DFT results

Ta4Te5Se3 (space group Cm) | SOGGA (remark: doubtful: it includes the strain energy of another functional's geometry) | energy of mixing from TaSe2 and TaTe2 in the P-3m1 structure: 5.079 meV/atom